Relaxed structures from a DFT study of Ga on Si's site near the interface of SiO2 on the polar faces of Al0.25Ga0.75N

They can include metastable forms and reference structures, such as a clean host or a free molecule. Learned potentials proposed many of the starting structures, and made any amorphous part.

A periodic cell (Al40Ga119H12N150O146Si65, charge +1), relaxed in HSE06:
532
Lattice="11.0371 11.4701 0 -11.9201 11.4701 0 0.8757 -0.6175 24.9292" pbc="T T T"
N 2.297 8.847 0.439
N -3.445 18.658 0.485
N 1.835 20.291 0.453
N -3.04 7.195 0.558
N -6.878 11.052 0.618
N -2.104 4.163 0.683
N 3.282 5.722 0.721
N 0.137 6.464 0.677
N -6.103 7.914 0.731
N 5.405 7.936 0.694
N 4.601 11.072 0.651
N -2.538 15.626 0.694
N -0.3 17.902 0.719
N 1.019 3.396 0.848
N -0.736 9.564 0.839
N 7.75 10.339 0.823
N 5.774 16.337 0.76
N -5.696 16.365 0.752
N 2.825 17.158 0.754
N -1.183 21.032 0.842
N -1.115 1.135 0.932
N -3.724 10.309 0.866
N -10.054 11.871 0.873
N 1.407 11.865 0.866
N -1.584 12.597 0.937
N -4.72 13.372 0.884
N 6.769 13.367 0.882
N 0.571 14.847 0.866
N 3.672 14.149 0.989
N -7.805 14.165 0.966
Ga -1.211 7.715 1.244
Ga -7.416 9.294 1.243
Ga -1.64 19.179 1.235
Ga -0.341 4.707 1.319
Ga -3.477 5.397 1.278
Ga 1.9 7.03 1.259
Ga 7.21 8.516 1.305
Ga 4.072 9.279 1.252
Al 1.037 10.045 1.297
Ga -8.193 12.317 1.328
Ga -3.908 16.883 1.254
Ga 1.458 18.491 1.282
Al 0.594 21.526 1.294
Ga -2.472 2.397 1.408
Ga 2.771 3.976 1.43
Al 5.006 6.17 1.384
Ga -4.312 8.518 1.361
Al -2.018 10.847 1.444
Al 9.47 10.857 1.425
Ga -5.15 11.556 1.37
Ga 6.353 11.564 1.413
Ga 3.259 12.318 1.365
Ga -2.937 13.865 1.419
Ga -0.788 16.16 1.353
Al 4.551 17.621 1.404
Al 0.585 1.654 1.46
Al 0.113 13.115 1.467
Ga -6.031 14.643 1.511
Ga 5.45 14.627 1.533
Ga 2.316 15.427 1.466
N 1.96 7.018 3.245
N -1.22 7.723 3.215
N 7.15 8.491 3.249
N -7.391 9.228 3.238
N 4.096 9.229 3.232
N 1.09 9.98 3.204
N -3.898 16.925 3.241
N -1.657 19.192 3.212
N 0.649 21.453 3.206
N 0.619 1.649 3.321
N -0.32 4.699 3.268
N -3.461 5.448 3.254
N 4.996 6.225 3.279
N -4.344 8.488 3.29
N -2.051 10.792 3.314
N 9.43 10.796 3.298
N -5.162 11.563 3.315
N 6.322 11.563 3.331
N -8.206 12.329 3.296
N 3.265 12.322 3.31
N 0.168 13.11 3.326
N 8.523 13.88 3.347
N -0.765 16.16 3.294
N 4.549 17.681 3.297
N 1.518 18.482 3.265
N 2.797 4.006 3.36
N -2.963 13.88 3.357
N -6.024 14.682 3.419
N 5.454 14.672 3.433
N 2.349 15.463 3.387
Ga 1.02 3.446 3.941
Ga -2.092 4.215 3.924
Al 3.252 5.755 3.909
Ga 0.154 6.484 3.871
Ga -2.982 7.223 3.9
Al -6.079 7.986 3.886
Al 5.419 7.989 3.871
Al 2.371 8.756 3.888
Ga -0.714 9.501 3.866
Ga -3.837 10.28 3.929
Ga 7.658 10.271 3.923
Ga -6.92 11.023 3.93
Ga 4.56 11.02 3.937
Ga -9.98 11.801 3.881
Ga 1.484 11.795 3.893
Ga -1.618 12.595 3.93
Ga 9.876 12.597 3.92
Ga -2.544 15.684 3.932
Al 5.865 16.446 3.941
Al -5.61 16.45 3.925
Al 2.804 17.22 3.926
Ga -0.29 17.953 3.88
Ga -3.416 18.694 3.892
Al 1.927 20.229 3.895
Ga -1.15 20.973 3.859
Ga -4.727 13.349 3.977
Ga 6.768 13.353 3.986
Ga -7.81 14.132 3.951
Ga 3.666 14.128 3.969
Ga 0.568 14.906 3.959
N 3.23 5.764 5.809
N 0.184 6.459 5.841
N -2.965 7.251 5.846
N -6.076 8.028 5.791
N 5.414 8.032 5.776
N 2.4 8.744 5.808
N -0.712 9.518 5.808
N -9.986 11.815 5.824
N 1.487 11.813 5.831
N -5.6 16.45 5.818
N 5.877 16.448 5.828
N 2.784 17.23 5.823
N -3.402 18.72 5.84
N 1.955 20.213 5.817
N -1.15 20.988 5.805
N 0.993 3.455 5.871
N -2.037 4.223 5.866
N -3.867 10.316 5.878
N 7.622 10.313 5.868
N -6.889 11.013 5.891
N 4.594 11.014 5.889
N -1.614 12.59 5.86
N 9.875 12.591 5.852
N -4.739 13.317 5.908
N 6.75 13.319 5.91
N -7.811 14.128 5.887
N 3.667 14.125 5.897
N 0.545 14.919 5.883
N -2.487 15.691 5.874
N -0.26 17.926 5.85
Al -0.297 4.705 6.449
Al 1.926 6.987 6.419
Ga -1.183 7.744 6.446
Al 4.141 9.256 6.447
Ga -2.06 10.79 6.439
Ga 9.431 10.791 6.437
Al 1.48 18.458 6.429
Ga 0.614 1.633 6.46
Ga 2.78 3.968 6.457
Ga -3.401 5.468 6.516
Ga 5.008 6.252 6.503
Ga -4.313 8.512 6.497
Ga 7.176 8.511 6.492
Al -7.344 9.26 6.459
Ga 1.049 10.031 6.451
Al -5.164 11.567 6.489
Al 6.327 11.564 6.477
Ga -8.224 12.321 6.48
Ga 3.252 12.319 6.479
Ga 0.159 13.101 6.466
Ga -2.95 13.876 6.46
Ga 8.545 13.878 6.455
Ga -6.03 14.666 6.496
Ga 5.452 14.663 6.498
Ga 2.332 15.435 6.464
Al -0.745 16.174 6.456
Ga -3.848 16.94 6.519
Ga 4.563 17.722 6.514
Ga -1.622 19.217 6.452
Ga 0.61 21.507 6.453
N -0.291 4.682 8.331
N 1.936 6.971 8.32
N -0.737 16.148 8.336
N 1.492 18.44 8.33
N 0.655 1.595 8.401
N 2.821 3.932 8.392
N -1.206 7.772 8.385
N 7.146 8.489 8.448
N -7.301 9.239 8.371
N 4.182 9.236 8.356
N -10.41 10.1 8.421
N 1.062 10.095 8.417
N -2.051 10.782 8.368
N 9.443 10.784 8.366
N -5.163 11.591 8.38
N 6.331 11.589 8.362
N -8.243 12.369 8.431
N 3.234 12.366 8.427
N 0.199 13.062 8.402
N -2.949 13.865 8.377
N 8.546 13.869 8.369
N -6.054 14.708 8.449
N 5.427 14.704 8.445
N 2.372 15.397 8.396
N -1.643 19.242 8.395
N -3.438 5.449 8.463
N -6.416 6.25 8.503
N 5.066 6.253 8.495
N -4.347 8.489 8.456
N -3.886 16.92 8.468
Ga 0.123 6.478 8.928
Ga 2.39 8.764 8.909
Al 3.681 14.158 8.946
Ga -0.32 17.942 8.94
Ga 1.945 20.235 8.922
Ga 1.042 3.409 9.023
Ga -2.055 4.178 9.018
Ga 3.282 5.697 9.036
Ga -0.73 9.539 9.034
Ga -3.829 10.293 8.994
Ga 7.666 10.292 8.985
Ga 4.579 11.05 8.995
Ga -6.916 11.051 9.027
Al -9.96 11.857 9.02
Al 1.508 11.855 8.998
Ga -1.618 12.582 8.964
Ga 9.877 12.585 8.96
Ga -4.715 13.39 9.034
Ga 6.778 13.389 9.014
Al -7.798 14.156 8.954
Ga 0.591 14.874 9.029
Ga -2.504 15.645 9.018
Ga 2.836 17.162 9.039
Ga -1.156 21.011 9.045
Ga -2.967 7.246 9.092
Al 5.439 8.016 9.136
Al -5.596 16.427 9.148
Al 5.889 16.428 9.137
Ga -3.402 18.711 9.101
Al -6.053 8.014 9.154
N 0.163 6.515 10.844
N -7.821 14.195 10.796
N 3.659 14.193 10.79
N -2.026 4.122 10.932
N 2.368 8.712 10.864
N -3.788 10.303 10.905
N 7.712 10.306 10.893
N 1.54 11.868 10.943
N -1.617 12.598 10.864
N 9.884 12.603 10.86
N -2.477 15.584 10.926
N -0.276 17.966 10.86
N 1.922 20.173 10.872
N 1.014 3.337 10.963
N 3.214 5.745 11.022
N -2.939 7.254 11.025
N -0.688 9.583 11.021
N -6.936 11.033 11.007
N 4.565 11.042 10.966
N -9.924 11.871 10.969
N -4.662 13.396 10.986
N 6.84 13.397 10.953
N 0.563 14.792 10.968
N 2.769 17.199 11.021
N -3.372 18.709 11.038
N -1.109 21.052 11.034
N -6.124 8.081 11.139
N 5.379 8.095 11.104
N -5.597 16.406 11.115
N 5.899 16.406 11.089
Al 1.88 6.97 11.191
Al 1.441 18.43 11.195
Ga -10.337 10.066 11.442
Ga 1.121 10.065 11.383
Ga 3.353 12.442 11.406
Al 0.57 1.575 11.525
Ga -0.26 4.696 11.508
Ga -2.055 10.848 11.529
Ga 9.445 10.853 11.522
Ga -5.122 11.59 11.522
Ga 6.374 11.601 11.501
Ga -8.115 12.463 11.492
Al 0.111 13.031 11.525
Al 8.602 13.849 11.536
Al -2.889 13.852 11.55
Ga -0.713 16.15 11.518
Al 4.002 9.352 11.636
Ga -6.096 14.553 11.618
Ga 5.408 14.561 11.585
Ga 2.764 3.906 11.658
Ga -3.296 5.426 11.666
Ga -1.153 7.746 11.723
Ga -4.251 8.55 11.671
Ga 7.246 8.556 11.661
Al -7.512 9.345 11.682
Ga 2.316 15.363 11.659
Ga -3.744 16.881 11.68
Ga -1.582 19.214 11.73
Ga 4.994 6.25 11.788
Ga 4.551 17.685 11.784
O 3.043 9.743 13.112
O -0.16 12.452 13.143
O -6.845 13.479 13.094
O 4.767 13.533 13.057
O 0.304 1.044 13.157
H 2.831 3.775 13.18
O -0.016 5.209 13.226
H -0.93 7.89 13.238
O -8.571 9.722 13.152
O -2.567 13.627 13.236
O 8.894 13.615 13.226
H 2.358 15.234 13.182
H -1.347 19.337 13.244
O -4.956 11.392 13.289
O 6.566 11.381 13.262
O -0.498 16.606 13.254
O -2.697 5.393 13.37
O -3.897 8.928 13.429
O 7.644 8.932 13.413
O -3.176 16.708 13.387
O 5.03 6.223 13.614
O 9.193 11.069 13.633
O 4.58 17.44 13.597
O -2.342 11.059 13.651
Si -1.573 12.572 13.92
Si 9.923 12.602 13.924
Si -3.915 10.421 14.01
Si 7.628 10.429 13.977
Si -1.309 5.284 14.171
Si -1.788 16.695 14.201
O 2.902 19.101 14.628
Si -8.325 9.222 14.708
Si 3.258 9.352 14.682
Si -6.664 13.71 14.714
Si 4.893 13.776 14.661
O 3.287 7.755 14.821
O -5.465 14.834 14.817
O 6.064 14.915 14.838
Si 3.766 17.768 14.945
Si 4.211 6.429 14.986
O 4.699 9.95 15.029
O -1.263 3.974 15.106
O -6.935 9.918 15.081
O 3.126 5.236 15.174
O 3.404 14.162 15.178
O -1.777 18.017 15.174
O -1.221 6.514 15.251
O -8.084 14.201 15.323
O -1.673 15.472 15.252
O 2.628 16.649 15.27
O -0.783 1.486 15.469
O 7.187 10.569 15.529
O 5.312 12.494 15.542
O -1.244 12.913 15.46
O 1.243 3.263 15.578
O -4.394 10.513 15.555
O -6.277 12.415 15.598
O 2.089 9.918 15.655
O 0.789 14.646 15.713
Si 2.749 3.813 15.838
O -9.505 9.483 15.787
Si 2.324 15.164 15.838
Si -0.313 2.994 15.933
Si -5.947 10.868 15.926
Si 5.637 10.953 15.854
O -4.088 17.03 15.921
O -3.568 5.591 15.968
Si -0.788 14.386 16.02
Si -4.734 15.521 16.097
Si 6.813 15.552 16.13
O -6.321 6.538 16.274
O 5.163 6.603 16.325
Si -2.899 18.12 16.313
Si -2.371 6.676 16.357
O -2.583 8.296 16.536
O 8.718 8.247 16.577
O -0.321 9.783 16.6
O -0.913 21.094 16.628
O -3.73 14.456 16.777
O 7.825 14.481 16.797
Si 1.248 9.659 17.014
Si 0.616 20.81 17.125
O -5.94 15.748 17.157
O 5.606 15.739 17.202
Si -1.724 9.415 17.35
O 2.786 4.057 17.415
Si 9.574 9.388 17.366
O -6.25 10.47 17.45
O 5.271 10.643 17.393
O 2.603 15.202 17.413
O -0.698 3.229 17.5
Si -5.818 5.776 17.639
O 1.629 8.121 17.555
O -1.246 14.438 17.588
Si 5.685 5.79 17.651
O -2.615 10.728 17.672
O 8.743 10.759 17.662
O -2.361 17.613 17.756
O -1.93 6.236 17.856
O 0.696 19.363 17.903
Si -2.213 3.044 18.083
Si -2.798 14.383 18.107
O -9.922 10.479 18.178
O 1.678 10.686 18.196
O -4.515 6.308 18.484
O 7.018 6.269 18.489
O 4.473 5.683 18.707
Si 2.756 16.104 18.718
O 3.974 17.167 18.652
Si 3.409 4.462 18.829
O -1.23 8.899 18.812
Si 5.261 11.219 18.876
O -3.05 13.01 18.912
O 8.858 13.121 18.878
Si -3.405 17.22 18.93
O -1.909 20.4 18.862
Si -3.031 5.803 18.972
O 1.766 8.127 18.998
Si -6.211 10.724 19.039
Si -3.18 11.412 19.044
Si 8.298 11.625 18.975
O 4.216 12.458 19.025
O 1.418 16.972 18.954
O -2.793 4.195 19.086
O -3.248 15.608 19.09
O 6.72 11.779 19.203
O -7.06 12.062 19.304
Si 0.974 18.495 19.266
O 4.1 3.134 19.387
O -4.675 10.98 19.4
Ga 1.338 6.489 19.618
Si -10.036 11.062 19.691
O 2.24 5.007 19.78
O -6.801 9.434 19.844
Si 1.569 11.119 19.758
O -9.549 12.604 19.794
O 3.112 14.981 19.82
O 4.957 9.947 19.888
O 1.785 12.726 19.868
Si -8.019 13.146 19.999
Si 3.263 13.394 19.971
O 2.193 19.213 20.035
Si -1.147 9.723 20.21
Si 10.129 9.856 20.192
O 11.405 10.841 20.189
O -2.319 10.821 20.284
O 8.859 10.843 20.281
O -2.961 17.972 20.286
O -0.303 18.316 20.27
O -2.725 6.523 20.382
O 0.194 10.595 20.369
O -0.103 6.25 20.571
Si -8.092 8.99 20.722
O -9.101 10.252 20.726
O 2.689 10.578 20.808
Si -1.682 18.594 21.058
Si -1.382 6.951 21.183
Si 4.082 9.94 21.238
O -1.237 8.558 21.31
O -1.766 20.193 21.327
O 3.998 13.316 21.41
O -7.562 13.352 21.531
O -6.128 11.2 22.127
O 3.762 8.665 22.179
O 5.005 11.012 22.227
O -7.835 8.572 22.276
Si -6.664 12.618 22.625
Si 4.703 12.647 22.637
O -1.813 17.942 22.571
O -1.487 6.388 22.715
O 5.365 4.241 23.225
O 1.677 7.296 23.155
O -5.398 8.602 23.229
O 6.127 8.661 23.201
O -0.018 4.276 23.303
O 6.022 13.226 23.319
O 4.836 15.448 23.346
O -0.457 15.739 23.293
O 1.085 18.768 23.274
O -1.266 1.903 23.391
O -2.751 3.998 23.365
O 2.753 4.692 23.36
O 7.385 6.281 23.393
O -5.49 13.421 23.404
O -1.764 13.393 23.393
O -3.152 15.602 23.401
O 2.29 16.123 23.378
O 1.563 0.871 23.51
O -4.123 6.214 23.481
O 8.722 8.342 23.549
Si 2.795 8.371 23.508
O 7.73 10.899 23.499
O 1.037 12.303 23.507
O 4.259 17.956 23.535
Ga 1.188 5.575 23.646
O 4.649 6.641 23.551
O -2.815 8.335 23.562
O 2.14 9.882 23.586
Ga -5.489 10.346 23.57
O -1.18 10.326 23.643
O 10.315 10.366 23.625
O -3.752 10.902 23.608
Si 2.231 19.833 23.566
O -9.465 9.86 23.657
Ga 6.029 10.361 23.714
Ga -4.909 15.194 23.734
Ga 0.739 17.024 23.694
Si -2.97 18.224 23.669
Si -1.29 3.449 23.793
Si -2.605 6.764 23.782
O -7.781 12.112 23.765
O 3.577 12.265 23.754
Si -1.732 14.937 23.807
Ga 6.559 15.106 23.756
Ga -0.177 0.594 23.883
Si 4.197 5.087 23.852
Si -5.372 7.198 23.891
Si 6.137 7.238 23.855
Ga -0.709 12.052 23.886
Si 3.742 16.46 23.893
Si -2.654 9.848 24.029
Si 8.847 9.866 23.98
Si -9.195 11.404 24.046
Si 2.226 11.42 24.052
H 0.074 9.046 24.749
H 1.932 2.756 24.754
H -3.887 12.724 24.79
H 7.614 12.71 24.789
H 1.483 14.23 24.772
H -0.351 20.504 24.751
H -6.832 13.58 24.883
H 4.598 13.586 24.908
